Calculated properties

We ran PBEsol on LuAu3As2 (C2/m) (at 7.5 GPa) and found that its volume is 18 A^3/atom.